DFT results

With PBEsol ΔSCF on r²SCAN+rVV10 geometries, we obtain for a surface N atom (bonded to 2 H and Si, and to Ga of the adsorbate; donating 2 H bonds to N; 0.1 Å below the adsorbate-free surface's top heavy atom) beside intact adsorbed GaCl3 on β-Si3N4 (0001) facet functionalized with NH2 at 6.0/nm² and NH at 6.0/nm² (coverage = 0.67/nm2) (remark: its lab check passed, but had no case like this) a N 1s binding energy (referenced to the vacuum level of the adsorbate-free surface, calibrated to one measured line) of 403.01 eV and a nitrogen 1s core-electron binding energy shift (ΔCEBE) from the same level in the substrate of 2.46 eV.

With HSE06 ΔSCF on r²SCAN+rVV10 geometries, we obtain for an N atom (in C5H9N2, which has no bond to the surface; bonded to 3 C; one of 2 alike) of reacted 1,3-dimethylimidazol-2-ylidene (turned into C5H9N2 (with H from the slab, with no bond to the surface)) on α-cristobalite SiO2(101) with 4.9 single silanols per nm² (coverage 0.61 per nm²) (remark: its lab check passed, but had no case like this; other products may be lower) a N 1s binding energy (referenced to the vacuum level of the adsorbate-free surface, calibrated to one measured line) of 407.79 eV.

Calculations on a surface N atom (bonded to 3 H and Al; donating an H bond to N, donating an H bond to S; 0.1 Å above the adsorbate-free surface's top heavy atom) beside reacted H2S (split into SH (with no bond to the surface) and H (on N)) on (NH2 + H)/AlN(10-10) (one Al-NH2 bond per top Al, one N-H bond per top N) (coverage = 1.08/nm2) with PBEsol ΔSCF on r²SCAN+rVV10 geometries (remark: its lab check passed, but had no case like this; other products may be lower) yield a N 1s binding energy (referenced to the vacuum level of the adsorbate-free surface, calibrated to one measured line) of 403.70 eV and a nitrogen 1s core-electron binding energy shift (ΔCEBE) from the same level in the substrate of 2.76 eV.